Simulation summary

- Zn2VN3 [Imm2], temperature: 300: Boltzmann equation in PET-MAD, on a structure that the potential relaxed and DFT didn't share of the lattice thermal conductivity that is tunnelling between modes at 300 K by the Boltzmann equation in a learned potential 0.24 %, share of the heat-carrying phonons' scattering that is by four-phonon collisions at 300 K by the Boltzmann equation in a learned potential 6.4 %, free path beyond which half of the heat is carried at 300 K by the Boltzmann equation in a learned potential 264.3 nm, lattice thermal conductivity along a at 300 K by the Boltzmann equation in a learned potential 48.65 W/(m K), lattice thermal conductivity along b at 300 K by the Boltzmann equation in a learned potential 47.38 W/(m K), lattice thermal conductivity along c at 300 K by the Boltzmann equation in a learned potential 44.73 W/(m K)
- GeSi [P-3m1], temperature: 300: Boltzmann equation in PET-MAD, on a structure that the potential relaxed and DFT didn't share of the lattice thermal conductivity that is tunnelling between modes at 300 K by the Boltzmann equation in a learned potential 0.35 %, share of the heat-carrying phonons' scattering that is by four-phonon collisions at 300 K by the Boltzmann equation in a learned potential 6.6 %, free path beyond which half of the heat is carried at 300 K by the Boltzmann equation in a learned potential 116.0 nm, lattice thermal conductivity along a at 300 K by the Boltzmann equation in a learned potential 47.79 W/(m K), lattice thermal conductivity along b at 300 K by the Boltzmann equation in a learned potential 47.79 W/(m K), lattice thermal conductivity along c at 300 K by the Boltzmann equation in a learned potential 20.25 W/(m K)
- NaInSe2 [R-3m], temperature: 300: Boltzmann equation in PET-MAD, on a structure that the potential relaxed and DFT didn't share of the lattice thermal conductivity that is tunnelling between modes at 300 K by the Boltzmann equation in a learned potential 9.21 %, share of the heat-carrying phonons' scattering that is by four-phonon collisions at 300 K by the Boltzmann equation in a learned potential 11.7 %, free path beyond which half of the heat is carried at 300 K by the Boltzmann equation in a learned potential 6.8 nm, lattice thermal conductivity along a at 300 K by the Boltzmann equation in a learned potential 2.39 W/(m K), lattice thermal conductivity along b at 300 K by the Boltzmann equation in a learned potential 2.39 W/(m K), lattice thermal conductivity along c at 300 K by the Boltzmann equation in a learned potential 1.16 W/(m K)
- K2MgGeS4 [I-42m], temperature: 300: Boltzmann equation in PET-MAD, on a structure that the potential relaxed and DFT didn't share of the lattice thermal conductivity that is tunnelling between modes at 300 K by the Boltzmann equation in a learned potential 8.06 %, share of the heat-carrying phonons' scattering that is by four-phonon collisions at 300 K by the Boltzmann equation in a learned potential 16.3 %, free path beyond which half of the heat is carried at 300 K by the Boltzmann equation in a learned potential 7.4 nm, lattice thermal conductivity along a at 300 K by the Boltzmann equation in a learned potential 1.25 W/(m K), lattice thermal conductivity along b at 300 K by the Boltzmann equation in a learned potential 1.25 W/(m K), lattice thermal conductivity along c at 300 K by the Boltzmann equation in a learned potential 3.33 W/(m K)
- TlWO4 [C2/c], temperature: 300: Boltzmann equation in PET-MAD, on a structure that the potential relaxed and DFT didn't share of the lattice thermal conductivity that is tunnelling between modes at 300 K by the Boltzmann equation in a learned potential 15.48 %, share of the heat-carrying phonons' scattering that is by four-phonon collisions at 300 K by the Boltzmann equation in a learned potential 7.2 %, free path beyond which half of the heat is carried at 300 K by the Boltzmann equation in a learned potential 8.5 nm, lattice thermal conductivity along a at 300 K by the Boltzmann equation in a learned potential 2.02 W/(m K), lattice thermal conductivity along b at 300 K by the Boltzmann equation in a learned potential 1.45 W/(m K), lattice thermal conductivity along c at 300 K by the Boltzmann equation in a learned potential 2.73 W/(m K)
- AgCuCdGeTe4 [I-4], temperature: 300: Boltzmann equation in PET-MAD, on a structure that the potential relaxed and DFT didn't share of the lattice thermal conductivity that is tunnelling between modes at 300 K by the Boltzmann equation in a learned potential 3.05 %, share of the heat-carrying phonons' scattering that is by four-phonon collisions at 300 K by the Boltzmann equation in a learned potential 19.7 %, free path beyond which half of the heat is carried at 300 K by the Boltzmann equation in a learned potential 91.6 nm, lattice thermal conductivity along a at 300 K by the Boltzmann equation in a learned potential 2.68 W/(m K), lattice thermal conductivity along b at 300 K by the Boltzmann equation in a learned potential 2.68 W/(m K), lattice thermal conductivity along c at 300 K by the Boltzmann equation in a learned potential 2.72 W/(m K)
- YAuO2 [P6_3/mmc], temperature: 300: Boltzmann equation in PET-MAD, on a structure that the potential relaxed and DFT didn't share of the lattice thermal conductivity that is tunnelling between modes at 300 K by the Boltzmann equation in a learned potential 0.96 %, share of the heat-carrying phonons' scattering that is by four-phonon collisions at 300 K by the Boltzmann equation in a learned potential 7.3 %, free path beyond which half of the heat is carried at 300 K by the Boltzmann equation in a learned potential 70.1 nm, lattice thermal conductivity along a at 300 K by the Boltzmann equation in a learned potential 12.63 W/(m K), lattice thermal conductivity along b at 300 K by the Boltzmann equation in a learned potential 12.63 W/(m K), lattice thermal conductivity along c at 300 K by the Boltzmann equation in a learned potential 18.50 W/(m K)
- RbBaBi [Pnma], temperature: 300: Boltzmann equation in PET-MAD, on a structure that the potential relaxed and DFT didn't share of the lattice thermal conductivity that is tunnelling between modes at 300 K by the Boltzmann equation in a learned potential 9.52 %, share of the heat-carrying phonons' scattering that is by four-phonon collisions at 300 K by the Boltzmann equation in a learned potential 10.2 %, free path beyond which half of the heat is carried at 300 K by the Boltzmann equation in a learned potential 12.8 nm, lattice thermal conductivity along a at 300 K by the Boltzmann equation in a learned potential 0.56 W/(m K), lattice thermal conductivity along b at 300 K by the Boltzmann equation in a learned potential 0.80 W/(m K), lattice thermal conductivity along c at 300 K by the Boltzmann equation in a learned potential 0.75 W/(m K)
- YScB4 [P6/mmm], temperature: 300: Boltzmann equation in PET-MAD, on a structure that the potential relaxed and DFT didn't share of the lattice thermal conductivity that is tunnelling between modes at 300 K by the Boltzmann equation in a learned potential 0.25 %, share of the heat-carrying phonons' scattering that is by four-phonon collisions at 300 K by the Boltzmann equation in a learned potential 5.5 %, free path beyond which half of the heat is carried at 300 K by the Boltzmann equation in a learned potential 94.4 nm, lattice thermal conductivity along a at 300 K by the Boltzmann equation in a learned potential 51.14 W/(m K), lattice thermal conductivity along b at 300 K by the Boltzmann equation in a learned potential 51.14 W/(m K), lattice thermal conductivity along c at 300 K by the Boltzmann equation in a learned potential 41.50 W/(m K)
- copper tantalum telluride [P-43m], temperature: 300: Boltzmann equation in PET-MAD, on a structure that the potential relaxed and DFT didn't share of the lattice thermal conductivity that is tunnelling between modes at 300 K by the Boltzmann equation in a learned potential 1.03 %, share of the heat-carrying phonons' scattering that is by four-phonon collisions at 300 K by the Boltzmann equation in a learned potential 17.0 %, free path beyond which half of the heat is carried at 300 K by the Boltzmann equation in a learned potential 122.0 nm, lattice thermal conductivity along a at 300 K by the Boltzmann equation in a learned potential 5.75 W/(m K), lattice thermal conductivity along b at 300 K by the Boltzmann equation in a learned potential 5.75 W/(m K), lattice thermal conductivity along c at 300 K by the Boltzmann equation in a learned potential 5.75 W/(m K)
- AcTaO4 [P2_1/c], temperature: 300: Boltzmann equation in PET-MAD, on a structure that the potential relaxed and DFT didn't share of the lattice thermal conductivity that is tunnelling between modes at 300 K by the Boltzmann equation in a learned potential 18.49 %, share of the heat-carrying phonons' scattering that is by four-phonon collisions at 300 K by the Boltzmann equation in a learned potential 4.6 %, free path beyond which half of the heat is carried at 300 K by the Boltzmann equation in a learned potential 10.8 nm, lattice thermal conductivity along a at 300 K by the Boltzmann equation in a learned potential 1.95 W/(m K), lattice thermal conductivity along b at 300 K by the Boltzmann equation in a learned potential 2.35 W/(m K), lattice thermal conductivity along c at 300 K by the Boltzmann equation in a learned potential 3.33 W/(m K)
- Be2AlAsTe2 [P3m1], temperature: 300, grain: 20: Boltzmann equation in PET-MAD, on a structure that the potential relaxed and DFT didn't share of the lattice thermal conductivity that is tunnelling between modes at 300 K by the Boltzmann equation in a learned potential 0.19 %, share of the heat-carrying phonons' scattering that is by four-phonon collisions at 300 K by the Boltzmann equation in a learned potential 9.6 %, free path beyond which half of the heat is carried at 300 K by the Boltzmann equation in a learned potential 165.3 nm, lattice thermal conductivity along a at 300 K by the Boltzmann equation in a learned potential 53.24 W/(m K), lattice thermal conductivity along b at 300 K by the Boltzmann equation in a learned potential 53.24 W/(m K), lattice thermal conductivity along c at 300 K by the Boltzmann equation in a learned potential 38.60 W/(m K)
- cadmium ferrite [Fd-3m], temperature: 300, grain: 50: Boltzmann equation in PET-OMat, on a structure that the potential relaxed and DFT didn't share of the lattice thermal conductivity that is tunnelling between modes at 300 K by the Boltzmann equation in a learned potential 6.31 %, share of the heat-carrying phonons' scattering that is by four-phonon collisions at 300 K by the Boltzmann equation in a learned potential 4.4 %, free path beyond which half of the heat is carried at 300 K by the Boltzmann equation in a learned potential 59.5 nm, lattice thermal conductivity along a at 300 K by the Boltzmann equation in a learned potential 9.47 W/(m K), lattice thermal conductivity along b at 300 K by the Boltzmann equation in a learned potential 9.47 W/(m K), lattice thermal conductivity along c at 300 K by the Boltzmann equation in a learned potential 9.47 W/(m K)
- Al4SiC4 [P6_3mc], temperature: 300: Boltzmann equation in PET-MAD, on a structure that the potential relaxed and DFT didn't share of the lattice thermal conductivity that is tunnelling between modes at 300 K by the Boltzmann equation in a learned potential 2.00 %, share of the heat-carrying phonons' scattering that is by four-phonon collisions at 300 K by the Boltzmann equation in a learned potential 3.0 %, free path beyond which half of the heat is carried at 300 K by the Boltzmann equation in a learned potential 26.8 nm, lattice thermal conductivity along a at 300 K by the Boltzmann equation in a learned potential 21.75 W/(m K), lattice thermal conductivity along b at 300 K by the Boltzmann equation in a learned potential 21.75 W/(m K), lattice thermal conductivity along c at 300 K by the Boltzmann equation in a learned potential 13.31 W/(m K)
- lithium iron(III) oxide [R-3m], temperature: 300, grain: 20: Boltzmann equation in PET-OMat, on a structure that the potential relaxed and DFT didn't share of the lattice thermal conductivity that is tunnelling between modes at 300 K by the Boltzmann equation in a learned potential 6.00 %, share of the heat-carrying phonons' scattering that is by four-phonon collisions at 300 K by the Boltzmann equation in a learned potential 16.3 %, free path beyond which half of the heat is carried at 300 K by the Boltzmann equation in a learned potential 10.4 nm, lattice thermal conductivity along a at 300 K by the Boltzmann equation in a learned potential 8.15 W/(m K), lattice thermal conductivity along b at 300 K by the Boltzmann equation in a learned potential 8.15 W/(m K), lattice thermal conductivity along c at 300 K by the Boltzmann equation in a learned potential 3.58 W/(m K)
- Rb2Si4O9 [P-1], temperature: 300: Boltzmann equation in PET-MAD, on a structure that the potential relaxed and DFT didn't share of the lattice thermal conductivity that is tunnelling between modes at 300 K by the Boltzmann equation in a learned potential 36.60 %, share of the heat-carrying phonons' scattering that is by four-phonon collisions at 300 K by the Boltzmann equation in a learned potential 22.9 %, free path beyond which half of the heat is carried at 300 K by the Boltzmann equation in a learned potential 1.7 nm, lattice thermal conductivity along a at 300 K by the Boltzmann equation in a learned potential 1.92 W/(m K), lattice thermal conductivity along b at 300 K by the Boltzmann equation in a learned potential 0.70 W/(m K), lattice thermal conductivity along c at 300 K by the Boltzmann equation in a learned potential 0.98 W/(m K)